compound, symmetry, theory, result
Ca2CoRh3, R-3m, PET-OMat-S (machine-learned potential), C44 32.48 GPa; ν (Hill average) 0.318; isotropic aggregate V_P 4.822 km/s; transverse elastic wave velocity in the polycrystal 2.490 km/s; Debye temperature from elastic constants 320.3 K
GaAl3N4, R3m, PET-OMat-S (machine-learned potential), C44 103.1 GPa; ν (Hill average) 0.235; empirical Vickers hardness estimate 18.03 GPa; isotropic aggregate V_P 9.366 km/s; transverse elastic wave velocity in the polycrystal 5.514 km/s; Debye temperature from elastic constants 819.9 K
Ir8Co, I4/mmm, GFN1-xTB (tight binding), C44 92.62 GPa; ν (Hill average) 0.277; isotropic aggregate V_P 3.831 km/s; transverse elastic wave velocity in the polycrystal 2.128 km/s; Debye temperature from elastic constants 288.7 K
Sc2MoO6, I-42m, PET-OMAD-S (machine-learned potential), C44 51.37 GPa; ν (Hill average) 0.342; isotropic aggregate V_P 7.192 km/s; transverse elastic wave velocity in the polycrystal 3.528 km/s; Debye temperature from elastic constants 515.5 K
TaSiP, P4/nmm, SevenNet-l3i5 (machine-learned potential), C44 100.8 GPa; ν (Hill average) 0.331; isotropic aggregate V_P 6.089 km/s; transverse elastic wave velocity in the polycrystal 3.063 km/s; Debye temperature from elastic constants 411.4 K
Ag4TeSe5, I4/m, MACE-MPA-0 (machine-learned potential), C44 13.11 GPa; ν (Hill average) 0.342; isotropic aggregate V_P 3.201 km/s; transverse elastic wave velocity in the polycrystal 1.569 km/s; Debye temperature from elastic constants 186.0 K
KGeP, R3m, PET-OMat-S (machine-learned potential), C44 18.60 GPa; ν (Hill average) 0.219; isotropic aggregate V_P 4.585 km/s; transverse elastic wave velocity in the polycrystal 2.751 km/s; Debye temperature from elastic constants 305.8 K
SrCoCdGa2, P4/mmm, MACE-MPA-0 (machine-learned potential), C44 13.54 GPa; ν (Hill average) 0.286; isotropic aggregate V_P 4.151 km/s; transverse elastic wave velocity in the polycrystal 2.273 km/s; Debye temperature from elastic constants 270.2 K